First-principles data

[SOGGA] HfTi₂Al₄ (space group I4/mmm, tetragonal), (101) surface plane, film 16.6 angstroms in thickness: calculated band gap = 0.00 eV
[vdW-DF] Y₂NbVSe₈ (space group I4̄, tetragonal) (remark: doubtful: the cell and its end members may not have kept one structure): mixing energy relative to YVSe₄ and YNbSe₄ in the I41/a structure = 2.227 meV per atom
[r2SCAN+rVV10] Pt₄Ag (space group I4/m, tetragonal), (100) surface plane, film 9.4 angstroms in thickness: mean density of states in a window of roughly ±0.2 eV centred on EF = 1.384 states/eV per atom
[r2SCAN meta-GGA] ordered Hg₀.₇₅Zn₀.₂₅Te (space group I4̄2m, tetragonal), (100) surface plane, film 9.6 angstroms in thickness: average nearest-neighbour interatomic distance = 2.829 Å, film thickness measured between the outermost atomic centers = 10.24 Å, minimum distance between any two atoms = 2.661 Å
[DFT (PBEsol)] Hf2Se3 (space group R-3), neutral H interstitial, 30-atom cell: mean density of states in a window of roughly ±0.4 eV centred on EF = 0.392 states/eV per atom
[DFT (PBEsol)] YSc₂RhAl₃Si₂ (space group Amm2, orthorhombic), neutral silicon vacancy, 36-atom host supercell, chemical potentials taken from the elemental phases: formation energy E_f = 2.62 eV
[HSE06 hybrid DFT] NpH2 (space group Fm-3m), Zr substituting for Np, 1 in 8 (remark: not the ground state; doubtful: the cells may be in different spin or electronic states, so their differences needn't come from the stated change): mean density of states in a window of roughly ±0.4 eV centred on EF = 0.170 states/eV per atom, spin polarization around the Fermi energy = -24.32 %, total magnetization of the cell = 28.97 Bohr magnetons, largest atomic spin magnetic moment = 3.165 Bohr magnetons
[rev-vdW-DF2] ordered Ta₀.₃₇₅Nb₀.₆₂₅P (space group Amm2, orthorhombic), neutral tantalum vacancy (site 1 of 2), supercell of 32 atoms: calculated gap between the highest occupied and lowest unoccupied levels = 0.000 eV
[rMS-RPBEl] V₄C₂PS (space group P6̄m2, hexagonal): mean density of states in a window of roughly ±0.2 eV centred on EF = 0.534 states/eV per atom
[PET-OMat-S (machine-learned potential)] Pd₅Ni (space group P4/mmm, tetragonal), (110) surface plane, film 5.8 angstroms in thickness: surface energy = 1.57 J/m²
[r2SCAN meta-GGA] Sc₄Zn₃Si (space group R3̄m, rhombohedral), neutral zinc vacancy (next to 8 Sc and 6 Zn), supercell of 32 atoms: mean density of states in a window of roughly ±0.4 eV centred on EF = 0.701 states/eV per atom
[r2SCAN meta-GGA] Ag₂HgSnS₃Te (space group Cm, monoclinic), (010) surface plane, film 4.1 angstroms in thickness: E_vac − E_VBM = 6.05 eV
[DFT (PBEsol)] InGa₄P₄As (space group R3m, rhombohedral): calculated max. energy gap near EF = 0.912 eV, calculated gap between the highest occupied and lowest unoccupied levels = 0.912 eV
[rev-vdW-DF2] SrAuP (space group P2₁3, cubic), (001) surface plane, film 13.1 angstroms in thickness: CBM depth below vacuum = 3.84 eV
[r2SCAN meta-GGA] Y4CNS2 (space group P-3m1): cell length a = 3.661 Å, length of lattice vector c = 12.76 Å
[r2SCAN meta-GGA] SrCaGaSi (space group Amm2, orthorhombic), neutral strontium vacancy, supercell of 28 atoms: mean density of states in a window of roughly ±0.4 eV centred on EF = 0.415 states/eV per atom
[r2SCAN meta-GGA] MgO₂ (space group Pa3̄, cubic), (110) surface plane, film 3.4 angstroms in thickness: surface energy = 1.55 J/m²
[r2SCAN+D3(BJ)-ATM+SOC] Sn₂GeS₃Se₃ (space group P3m1, trigonal), neutral antisite sulfur on the germanium sublattice, 36-atom host supercell, chemical potentials taken from the elemental phases (remark: doubtful: it includes the strain energy of another functional's geometry): formation energy E_f = 1.74 eV
[r2SCAN meta-GGA] ordered AlP₀.₅As₀.₅ (space group R3̄m, rhombohedral), (112̄0) surface plane, film 7.2 angstroms in thickness: E_vac − E_VBM = 4.89 eV
[HISS] CsRhSe2 (space group P-3m1), (11-20) surface, 7.7 Å film: CBM depth below vacuum = 2.26 eV
[r2SCAN meta-GGA] Hf2Ni4ZnIn (space group P-3m1): formation energy = -0.40 eV/atom
[HSE06 hybrid DFT] Ru2Ni3Al2Si3 (space group Amm2) (remark: doubtful: the cell and its end members may not have kept one structure): mixing energy relative to Ru₂Ni₃Al₅ and Ru₂Ni₃Si₅ in the Cmmm structure = -74.94 meV per atom
[r2SCAN meta-GGA] La₄Te₂SeS (space group P2/m, monoclinic): cell length a = 7.612 Å, unit-cell edge length b = 4.383 Å, length of lattice vector c = 7.747 Å
[vdW-DF3-opt1] IrRh6Pd (space group P4/mmm), Cu substituting for Pd, 1 in 4: mean density of states in a window of roughly ±0.4 eV centred on EF = 1.308 states/eV per atom
[r2SCAN meta-GGA] zircon-type YbVO₄, (100) surface plane, film 10.5 angstroms in thickness: largest atomic spin magnetic moment = 0.952 Bohr magnetons
[r2SCAN meta-GGA] Ta₃W₁₃ (space group Amm2, orthorhombic): cell length a = 6.384 Å, unit-cell edge length b = 9.033 Å, length of lattice vector c = 9.040 Å, density = 18.68 g/cm^3, average nearest-neighbour interatomic distance = 2.750 Å, Ta–neighbour distance averaged over the 8 closest atoms = 2.783 Å
[r2SCAN meta-GGA] SrPtAs₂ (space group Cmcm, orthorhombic): mean density of states in a window of roughly ±0.4 eV centred on EF = 0.320 states/eV per atom
[MVS] AlVNb2O8 (space group Cm): magnetic moment per atom = 0.17 Bohr magnetons per atom
[WC] Rb₂KV₃Cl₁₈ (space group Imm2, orthorhombic): calculated band gap = 0.74 eV
[HISS] MnFeAl₂ (space group I4̄m2, tetragonal), (100) surface plane, film 3.6 angstroms in thickness: mean density of states in a window of roughly ±0.2 eV centred on EF = 0.276 states/eV per atom, spin polarization around the Fermi energy = -3.67 %, largest atomic spin magnetic moment = 3.936 Bohr magnetons
[r2SCAN+D3(BJ)] VSCl (space group C2/m, monoclinic), freestanding sheet, 2L: average nearest-neighbour interatomic distance = 2.350 Å, thickness t measured between outermost atomic centres = 8.798 Å, average interlayer spacing = 5.882 Å
[r2SCAN meta-GGA] Mg₂In₅Bi (space group Pbam, orthorhombic): formation energy = -0.03 eV/atom